Simulation summary

BaTiO3 (Amm2), Ce substituting for Ba, 1 in 6 / PBEsol / ΔE_sub: -0.34 eV